DFT results

[r2SCAN+D4] (HF)3(NF3) [R-3, No. 148]: magnetization M = 0.00 μB per atom
[r2SCAN+D4] alpha-tellurium monoiodide: magnetization M = 0.00 μB per atom
[DFT-PBE] LaAgSb2 [P4/nmm, No. 129]: magnetization M = 0.00 μB per atom
[r2SCAN+rVV10] CaPd2CuAs [P4/nmm]: magnetization M = 0.00 μB per atom
[DFT-r2SCAN] NaBa2Cu3As3 [P-62m]: magnetization M = 0.00 μB per atom
[HSE06+D3] rubidium telluride (Rb2Te) [Pnma, No. 62]: magnetization M = 0.00 μB per atom
[DFT-HSE06] SrPbTi2O6 [P4mm, No. 99]: magnetization M = 0.00 μB per atom
[DFT-PBEsol] Th3RuAl5 [P-62m, No. 189]: magnetization M = 0.00 μB per atom
[r2SCAN+rVV10] LiGaSiTe4 [I-4, No. 82]: magnetization M = 0.00 μB per atom
[DFT-r2SCAN] PrB2C2 [I4/mcm, No. 140] (remark: 4f moments left out): magnetization M = 0.00 μB per atom
[r2SCAN+rVV10] Ge3Se2Br2 [Cm, No. 8]: magnetization M = 0.00 μB per atom
[DFT-r2SCAN] yttrium fluorocarbonate (Y(CO3)F) [P-6m2, No. 187]: magnetization M = 0.00 μB per atom
[DFT-r2SCAN] SrSnP [P4/nmm, No. 129]: magnetization M = 0.00 μB per atom
[r2SCAN+rVV10] NaLuSe2 [R-3m]: magnetization M = 0.00 μB per atom
[DFT-r2SCAN] ScTa2O2N3 [Cmcm]: magnetization M = 0.00 μB per atom
[r2SCAN+rVV10] ThBrCl [P3m1, No. 156]: magnetization M = 0.00 μB per atom
[r2SCAN+rVV10] Ba2LuSbS2 [I4/mmm]: magnetization M = 0.00 μB per atom
[r2SCAN+rVV10] KNaAsP2 [Fmmm, No. 69]: magnetization M = 0.00 μB per atom
[DFT-HSE06] Ca2CdAs2 [Cmc21, No. 36]: magnetization M = 0.00 μB per atom
[DFT-r2SCAN] Nb2Te [P4/nmm, No. 129] (remark: the magnetic order is undecided): magnetization M = 0.02 μB per atom
[DFT-r2SCAN] PdHg2 [P4/mmm, No. 123]: magnetization M = 0.00 μB per atom
[DFT-r2SCAN] NaCd(SCN)3 [P63/m, No. 176]: magnetization M = 0.00 μB per atom
[r2SCAN+rVV10] calcium thiocyanate (Ca(SCN)2) [C2/c, No. 15]: magnetization M = 0.00 μB per atom
[r2SCAN+rVV10] RbPb2SbTe [R3m, No. 160]: magnetization M = 0.00 μB per atom
[r2SCAN+rVV10] rock-salt HgSe [Fm-3m]: magnetization M = 0.00 μB per atom
[r2SCAN+rVV10] GeICl [P63mc]: magnetization M = 0.00 μB per atom
[DFT-HSE06] CsLi2Sb [Fm-3m, No. 225]: magnetization M = 0.00 μB per atom
[DFT-r2SCAN] BaNiGeN [P4/nmm]: magnetization M = 0.00 μB per atom
[rev-vdW-DF2] silver selenite (Ag2SeO3) [Cm, No. 8]: magnetization M = 0.00 μB per atom
[r2SCAN+rVV10] Cs3H(SH)2 [C2/m, No. 12]: magnetization M = 0.00 μB per atom
[DFT-r2SCAN] Ti2Cu2SiP [Pmc21, No. 26]: magnetization M = 0.00 μB per atom
[DFT-r2SCAN] CaMg2TeO6 [R3, No. 146]: magnetization M = 0.00 μB per atom